Compound	Case	Theory	Remark	Result
amorphous gallium zinc oxide with an atomic Ga:Zn ratio of 5:1	Ga atom (bonded to 6 O; 3.94 Å from the defect) at interstitial H (charge -1; as a hydroxyl; nearest metals Zn at 2.2 Å, Ga at 2.6 Å, Ga at 2.7 Å, Ga at 2.8 Å and Ga at 2.9 Å)	LAK on r²SCAN geometries	such values missed their lab check; a learned potential made the glass; metals trap two of the electrons; includes a lasting rearrangement of the glass	C_Q(⁷¹Ga) 21.5 MHz
a-Ga2O3	Ga atom (bonded to 5 O; 3.88 Å from the defect) at an O vacancy holding one H (charge +1; as H on metal; the missing O was bonded to 3 Ga; nearest metals Ga at 1.6 Å, Ga at 2.8 Å, Ga at 3.0 Å, Ga at 3.1 Å and Ga at 3.3 Å)	HSE06 on r²SCAN geometries	such values missed their lab check; a learned potential made the glass	C_Q(⁷¹Ga) -7.7 MHz
amorphous indium gallium oxide with an atomic In:Ga ratio of 1:5	Ga atom (bonded to 4 O at 1.80 to 1.89 Å), no defects, quench #3	LAK on r²SCAN geometries	such values missed their lab check; a learned potential made the glass	C_Q(⁷¹Ga) 17.7 MHz
amorphous In-Ga oxide (In:Ga = 1:1)	Ga atom (with a share of the trapped electrons; neighbours O at 1.87, 1.95 and 1.96 Å; nearest metal In at 3.06 Å; 1.57 Å from the defect) at an O vacancy (charge 0; the missing O was bonded to 3 In and 1 Ga; nearest metals Ga at 1.6 Å, In at 2.1 Å, In at 2.3 Å, In at 2.6 Å and In at 3.2 Å)	HSE06 on r²SCAN geometries	such values missed their lab check; a learned potential made the glass; the sign means little, as η is near 1	C_Q(⁷¹Ga) 11.0 MHz; quadrupolar asymmetry parameter ηQ 0.98
amorphous gallium zinc oxide with an atomic Ga:Zn ratio of 1:5	Ga atom (bonded to 4 O; 3.84 Å from the defect) at interstitial H (charge +1; as a hydroxyl; nearest metals Zn at 2.5 Å, Zn at 2.6 Å, Zn at 2.6 Å, Zn at 2.7 Å and Zn at 2.7 Å)	DFT-r2SCAN	such values missed their lab check; a learned potential made the glass; includes a lasting rearrangement of the glass	C_Q(⁷¹Ga) 13.0 MHz; quadrupolar asymmetry parameter ηQ 0.40
amorphous Ga-Zn oxide (Ga:Zn = 2:1)	Ga atom (bonded to 4 O at 1.79 to 1.91 Å) (the higher in coupling of 2 such), defect-free, quenched sample 7	LAK on r²SCAN geometries	such values missed their lab check; a learned potential made the glass	C_Q(⁷¹Ga) 19.3 MHz
non-crystalline In–Ga–Zn oxide with [In]:[Ga]:[Zn] = 1:4:1	Ga atom (bonded to 4 O at 1.83 to 1.95 Å) (the highest in coupling of 3 such), no defects, quench #7	LAK on r²SCAN geometries	such values missed their lab check; a learned potential made the glass	C_Q(⁷¹Ga) 22.0 MHz
non-crystalline In–Ga–Zn oxide with [In]:[Ga]:[Zn] = 2:1:3	Ga atom (bonded to 4 O; to 5 O without the defect; 3.50 Å from the defect) at an O vacancy (charge +2; the missing O was bonded to 2 In and 1 Zn; nearest metals Zn at 2.4 Å, Zn at 2.6 Å, In at 2.7 Å, In at 3.0 Å and In at 3.1 Å)	LAK on r²SCAN geometries	such values missed their lab check; a learned potential made the glass	C_Q(⁷¹Ga) -13.6 MHz